DFT-r2SCAN run on NbHf3C2Si2 [P3m1, trigonal], [1-100] axis strained uniaxially by +4.5% finished: lattice constant a = 3.347 Å, lattice constant c = 12.97 Å, density = 9.636 g/cm³, mean distance to the nearest neighbour = 2.371 Å, shortest distance from Si to its first shell of neighbours = 2.686 Å, longest distance from Si to its first shell of neighbours = 2.794 Å
DFT-r2SCAN run on Y3C2 [R-3m, rhombohedral] finished: lattice constant a = 3.632 Å, lattice constant c = 28.20 Å, density = 4.496 g/cm³, mean distance to the nearest neighbour = 2.435 Å, shortest distance from C to its first shell of neighbours = 2.385 Å, longest distance from C to its first shell of neighbours = 2.635 Å
DFT-r2SCAN run on Mn3Se4 [P63/m], no spin finished: lattice constant a = 9.178 Å, lattice constant c = 3.421 Å, density = 6.397 g/cm³, mean distance to the nearest neighbour = 2.312 Å
r2SCAN+rVV10 run on Ga5N4Sb [R3m], +1% biaxial strain in the (0001) plane finished: lattice constant a = 3.201 Å, lattice constant c = 49.68 Å, density = 5.948 g/cm³, mean distance to the nearest neighbour = 2.029 Å, shortest distance from Sb to its first shell of neighbours = 2.699 Å, longest distance from Sb to its first shell of neighbours = 2.699 Å
DFT-PBEsol run on Al3Ga2In2P7 [R3m, rhombohedral] finished: lattice constant a = 3.941 Å, lattice constant c = 67.80 Å, density = 3.643 g/cm³, mean distance to the nearest neighbour = 2.382 Å
DFT-r2SCAN run on Rh8V [I4/mmm, tetragonal], at p = 3 GPa finished: lattice constant a = 8.021 Å, lattice constant c = 3.766 Å, density = 11.98 g/cm³, mean distance to the nearest neighbour = 2.624 Å, shortest distance from V to its first shell of neighbours = 2.631 Å, longest distance from V to its first shell of neighbours = 2.649 Å
DFT-PBEsol run on Ni4PdPt2 [C2/m, monoclinic], ferromagnetic configuration finished: lattice constant a = 11.02 Å, lattice constant b = 2.654 Å, lattice constant c = 6.357 Å, density = 13.92 g/cm³, mean distance to the nearest neighbour = 2.508 Å, β of the conventional cell = 110.2 °
DFT-r2SCAN run on L12 FePd3 [Pm-3m], at 7.5 GPa finished: lattice constant a = 3.813 Å, density = 11.23 g/cm³, mean distance to the nearest neighbour = 2.696 Å, shortest distance from Pd to its first shell of neighbours = 2.696 Å, longest distance from Pd to its first shell of neighbours = 2.696 Å, change in volume = -3.580 % [measured: FePd3 (L1_2, Pm-3m) at ambient pressure: a = 3.848 Å]
DFT-r2SCAN run on FeNaP [P4/nmm, tetragonal], at p = 1.5 GPa finished: lattice constant a = 3.754 Å, lattice constant c = 6.538 Å, density = 3.959 g/cm³, mean distance to the nearest neighbour = 2.431 Å
DFT-HSE06 run on Ge4SeTe3 [Cm], -3.6% biaxial strain in the (001) plane finished: lattice constant a = 7.324 Å, lattice constant b = 3.972 Å, lattice constant c = 14.78 Å, density = 5.942 g/cm³, mean distance to the nearest neighbour = 2.720 Å, shortest distance from Se to its first shell of neighbours = 2.608 Å
DFT-PBEsol run on Pb2ZrTiO6 [Pmm2] finished: lattice constant a = 4.012 Å, lattice constant b = 7.941 Å, lattice constant c = 4.264 Å, density = 7.940 g/cm³, mean distance to the nearest neighbour = 2.036 Å, shortest distance from Zr to its first shell of neighbours = 1.969 Å
DFT-r2SCAN run on BaSr2CaZr2Ti2O12 [R3m] finished: lattice constant a = 5.703 Å, lattice constant c = 28.31 Å, density = 5.140 g/cm³, mean distance to the nearest neighbour = 2.108 Å